{"formula": "TaAs2S2", "sg": "R3m", "xc": "isotropic Eliashberg theory in PBEsol", "isotropic Eliashberg T_c [K]": 5.5}